a single Si adatom on Ir(100) by transition-state theory on RPBE with r²SCAN+rVV10's prefactor (remark: the same calculation in r2SCAN+rVV10 missed its lab check on barriers) -> single-path hopping rate in the most favorable direction at 25 °C 1.2e-07 s⁻¹, single-path hopping rate in the most favorable direction at 100 °C 0.0012 s⁻¹, single-path hopping rate in the most favorable direction at 250 °C 42 s⁻¹, single-path hopping rate in the most favorable direction at 400 °C 14000 s⁻¹
amorphous In-Ga oxide (In:Ga = 1:2), Ga atom (bonded to 4 O; 3.96 Å from the defect) at an O vacancy (charge +2; the missing O was bonded to 3 Ga; nearest metals Ga at 1.9 Å, Ga at 2.1 Å, Ga at 2.4 Å, Ga at 3.1 Å and In at 3.3 Å) by LAK on r²SCAN geometries (remark: such values missed their lab check; a learned potential made the glass) -> C_Q(⁷¹Ga) -15.4 MHz
the reaction HCHO* → CH2* + O* on Al-terminated Ni2Al3(10-11) by rev-vdW-DF2 (remark: this method missed its lab check) -> reaction barrier measured from the adsorbed reactant 0.85 eV, transition-state energy referenced to the vapor-phase reactant -1.76 eV
(0001) surface of β-Si3N4 terminated by NH2 (6.0 nm⁻²) and NH (6.0 nm⁻²), etch step (*N)2(*NH)Hf(NH2) + HCl(g) → (*N)2(*NH)HfCl + NH3(g) (HCl replacing NH2; Hf in place of the reacting Si atom; the site also has a dative bond to *NH), 1.50 nm² supercell by r²SCAN+rVV10 (remark: the saddle covers only a later part of the step; the saddle may be that of another motion; charges from the smooth valence density) -> Bader charge of the reacting Hf atom at the transition state 2.38 e, Bader charge of the reacting N atom at the transition state -1.32 e, Bader charge of the reacting Cl atom at the transition state -0.74 e, Bader charge of the reacting H atom at the transition state 0.47 e
gamma-InSe (#160), iron interstitial by r²SCAN+rVV10 -> shortest Fe–Se bond length, q = +2 2.62 Å, shortest Fe–Se bond length, q = +1 2.58 Å, shortest Fe–In bond length, q = 0 2.65 Å
conversion of Ru(chd)(CO)3* to co-adsorbed Ru(cyclo[CH2CHCHCHCHCH])(CO)3* and H* on Ru(10-15) covered beforehand with 5.9 CO per nm², 1.69 nm² cell, chd: 1,3-cyclohexadiene by RPBE//rev-vdW-DF2 (remark: this method puts whole depositions too far uphill; an adsorbate's ring lies on the surface, and has nearly left its metal; an adsorbed state may be short-lived) -> Δ_rE for separately adsorbed species -0.31 eV
aqueous-phase Si–N bond cleavage by H2O in the silicon nitride model cluster Si(NH2)2(OH)-NHSiH3, neat H₂O, associative path, 2 added explicit H₂O by B3LYP-D4/C-PCM (remark: this method missed its lab check; ωB97M-V's Si-N barriers are far below those from measured etch rates) -> ΔG(lower → upper point) at T = 25 °C using the barrier-determining pair from ωB97M-V 68.1 kJ mol⁻¹
clean, 2×1-reconstructed (001) face of germanium, band of the symmetric P-H stretch of PH2 bonded to Ge (one mode per cell) at the reacting site after the step PH3(g) → PH2* + H* (at the two atoms of one dimer (bare Ge and bare Ge)), 2.6 nm² supercell by r²SCAN+rVV10 (remark: not checked against measurements; the product may have lower forms) -> infrared intensity per cell for polarization perpendicular to the surface 0.4 km/mol